Calculated properties

PET-OMat-S (machine-learned potential) run on Au₈Ge (I4/mmm, No. 139) finished: atomic volume = 18.1 Å^3/atom
HSE06 run on Na2AcBiSe4 (P2/m), Ba substituting for Ac, 1 in 4 (remark: doubtful: it includes the strain energy of another functional's geometry) finished: substitution energy = 2.57 eV